Simulation summary

* SrCa3O4 (R-3m): r2SCAN+rVV10 bulk modulus 113 GPa
* LiHf₂N₃ (No. 63): r²SCAN bulk modulus 132 GPa
* Ba₃Sr₄O₇(1 0 7) slab (No. 71), atoms: as cut: r2SCAN+rVV10 ionisation potential from a semi-local functional 3.87 eV, electron affinity at the semilocal level 1.06 eV
* monoclinic HfMo₂O₈(1 1 0) slab (No. 15): r²SCAN surface energy 0.56 J/m^2
* NdAuGa₃ (No. 107): r²SCAN bulk modulus 93 GPa
* C₆O₁₀N₁₀F₂(0 1 1) slab (No. 14): r2SCAN+rVV10 surface energy 0.13 J/m^2
* Ba₂Zn₄SnSi₃ (No. 99): r²SCAN volume 21.8 Å³/atom
* Ba₂Ni₃ (No. 164): rev-vdW-DF2 volume 27.1 Å³/atom